crystal  symmetry  system  theory  remark  substitution energy E_sub [eV]
Mg5In  C2/m, no. 12  Ca_Mg (site 3 of 3), on 1 of 45 sublattice sites  PET-MAD-S 1.6 (machine-learned potential)  -  -0.10
Rb4KH5  R-3m, no. 166  Ca_Rb (site 2 of 2), on 1 of 12 sublattice sites  HSE06  -  0.37
TiPd4Al3  R-3m, no. 166  Zn_Al (site 1 of 2), on 1 of 12 sublattice sites  r²SCAN  -  0.56
Föppl-structure LiO  -  Be_Li (site 2 of 2), on 1 of 16 sublattice sites  MACE-MPA-0+D3(BJ) (machine-learned potential)  -  -1.16
VRuGa  I4mm  W substituting for V, 1 in 9  r²SCAN  -  1.04
Y2Pd4CuGa3  C222, no. 21  Ni_Pd (site 2 of 3), on 1 of 12 sublattice sites  PBEsol  doubtful: it relaxed to a cell whose proportions differ from the given one's by over 8%  0.68
Au3Ag7  P-1  In substituting for Au (next to 10 Ag and 2 Au), 1 in 9  GAM  doubtful: it includes the strain energy of another functional's geometry  -0.18
Ga6P5Sb  P3m1, no. 156  Zn_Ga (site 3 of 6), on 1 of 18 sublattice sites  r²SCAN  -  0.36
InGaPAs  P222_1, no. 17  Se_As, on 1 of 8 sublattice sites  PET-OMat-S (machine-learned potential)  -  -0.35
CsB2TaO6  Pmn2_1, no. 31  Hf_Ta, on 1 of 4 sublattice sites  HSE06  doubtful: it includes the strain energy of another functional's geometry  1.17
D019 Ni3In  -  Ta_In, on 1 of 6 sublattice sites  HSE06  doubtful: it includes the strain energy of another functional's geometry  -0.34
Hf2CrN3  P-3m1, no. 164  Fe_Cr, on 1 of 8 sublattice sites  r²SCAN  -  0.81